Simulation summary

We ran r²SCAN on SrPd4Ga2Al in R-3m and found that its field gradient Vzz (Sr) is -4.34 ×10²¹ V/m², its field gradient's asymmetry (Sr) is 0.00, its quadrupole coupling size (Sr) is 32.0 MHz, its highest NQR line (Sr) is 5.34 MHz, its field gradient Vzz (Ga) is 6.03 ×10²¹ V/m² and its field gradient's asymmetry (Ga) is 0.00. When InSbS in Cm is calculated with GW (G0W0@r2SCAN), the computed least direct gap is 1.54 eV, the quasiparticle weight at valence top is 0.76, the quasiparticle weight at conduction bottom is 0.78, the computed band gap with spin-orbit coupling is 1.35 eV and the computed least direct gap with spin-orbit coupling is 1.48 eV.